Calculated properties

monoclinic InNaI4 (P21/c) by r2SCAN+rVV10 shifted to the HSE06 gap -> refractive index for 589 nm light polarised parallel to the b-axis 2.07, n (λ = 589 nm, E at 35° to a) 2.08, n(589 nm) at 37° from c 2.13